Calculated properties

Formula	Symmetry	System	Theory	Mean atomic volume [Å³ per atom]
CoVSe4	Cmmm	-	LDA	18.1
WMoO4	P-6m2	-1% uniaxial strain along [1-100]	PBE+D3(BJ)	11.4